Calculated properties

YbLa2O4I [P4/mmm, no. 123] was studied in PBEsol, where its enthalpy of formation equals -2.9 eV per atom.
Ta2Nb2Ru5Co [P-1] was studied in HSE06, where its calculated Eg equals 0.0 eV.
Ni2CoCuIn2 [P3m1, no. 156] was studied in PBEsol, where its magnetization M equals 0.1 μB/atom.
Within MS0, Pt4Ni2Pd3 [Immm, no. 71] is found to have an average DOS within approximately ±0.2 eV of the Fermi level of 0.864 states/eV per atom, a spin polarisation in the vicinity of the Fermi level of -13.49 % and a largest single-site spin moment (m_max) of 1.296 μB.
Within r2SCAN, ordered NiGe1.5Si0.5 [Aem2, no. 39] (at 3 GPa) is found to have a maximum distance from Ge to its first-shell neighbors of 3.105 angstrom and a relative volume change of -2.177 %.
Within MACE-MPA-0 (machine-learned potential), AgGaSe2O8 [C2/m] (remark: without LO-TO splitting) is found to have an ω_max(Γ) of 843 1/cm.
V6WFe [Amm2, no. 38] (+0.5% biaxial strain in the (001) plane) was studied in SevenNet-l3i5 (machine-learned potential), where its elastic strain energy equals 0.443 meV per atom and its average in-plane stress (tensile positive) equals 1.091 GPa.
KBaHgSb [P-43m, no. 215] was studied in SCAN, where its hole effective mass mh* harmonically averaged over directions equals 0.279 m0.